Computed values

[HSE06-D3(BJ)] clean MgO(100), band of the rock of CH3 bonded to N (the 3rd highest in wavenumber of 3 such; 2 modes per cell) at the reacting site after the step SiMe3(NMe2) → SiMe3* + NMe2*, computational cell 1.4 nm² in area (remark: not checked against measurements; the product may have lower forms): infrared intensity (per cell, field normal to the surface) = 0.0 km/mol
[HSE06-D3(BJ)//r2SCAN+rVV10 with a ωB97M-V cluster correction] H-covered Si(111), reaction CH3(g) + H* → CH4(g) (abstraction by a radical) at a surface Si atom, 1.15 nm² cell (remark: not checked against measurements): adsorption energy before reaction (negative if bound) = -0.11 eV, reaction energy (from the separated reactants to the separated products) = -1.24 eV, reaction energy (from the separated reactants to the adsorbed products, before desorption) = -1.35 eV, desorption energy of the gaseous product = 0.10 eV
[rev-vdW-DF2] monoclinic HfO₂(1̄11), hydroxylated with 2.3 singly coordinated (terminal) OH and 2.3 bridging OH per nm², ordered monolayer of the silanetriol C8H20O3Si (O-H* + R-Si(OH)3 → O-Si(OH)2R* + H2O, R = octyl), surface density 2.29 molecules per nm², 1 in each cell (remark: this kind of calculation missed its lab check; the silanes aren't cross-linked; protons moved, so the layer isn't quite the equation's product; includes a rearrangement of the surface): monolayer thickness (from the uncoated surface's top atom to the molecules', not counting H) = 5.1 Å
[BEEF-vdW on rev-vdW-DF2 geometries] clean Ta(110), ordered monolayer of the thiol C7H8S (R-SH → RS* + ½ H2, R = benzyl) (remark: not checked against measurements; a small difference, which magnifies errors; at one density or more, a packing with broken molecules is lower, so the layer may not last; at one density or more, a ring has leant over, and binds through its carbons): reaction energy per added molecule (on going from 3.72 to 4.35 per nm², negative if favourable) = -2.1 eV
[r²SCAN] near-interface W_Ga plus H in an a-HfO₂/a-InGaZnO₄ stack, a-InGaZnO₄ side of interface 1, d = 6.1 Å (remark: one site in one model; this method missed its lab check): O-H bond length (charge state +4) = 0.979 Å, harmonic O-H stretch wavenumber (charge state +4) = 3517 cm-1, anharmonic O-H stretch wavenumber (charge state +4) = 3300 cm-1, harmonic O-D stretch wavenumber (charge state +4) = 2561 cm-1, anharmonic O-D stretch wavenumber (charge state +4) = 2446 cm-1
[transition-state theory with Eckart tunneling on ωB97M-V//ωB97X-D3(BJ)] abstraction Nb(CH₃O)₅(g) + CH₃(g) → Nb(CH₃O)₄(HCHO)(g) + CH₄(g) (remark: not checked against measurements): log10 of the reaction probability per collision (100 °C, high-pressure limit) = -9.5, log10 of the reaction probability per collision (200 °C, high-pressure limit) = -8.6, log10 of the reaction probability per collision (300 °C, high-pressure limit) = -8.0, log10 of the reaction probability per collision (400 °C, high-pressure limit) = -7.4
[optB88-vdW on rev-vdW-DF2 geometries] bare hexagonal La2O3(0001), ordered monolayer of the amine C10H6F17N (R-NH2 → RNH2*, R = 1H,1H,2H,2H-perfluorodecyl), 2.49 molecules per nm², 1 per cell (remark: not checked against measurements): reaction energy per molecule (from the uncoated surface and the gas, negative if favourable) = -1.82 eV
[HSE06] Al2SbAs (P-4m2), H on Sb's site, an ordered alloy (remark: a charge may not be stable): highest stable charge = 2 e, lowest stable charge = 0.00 e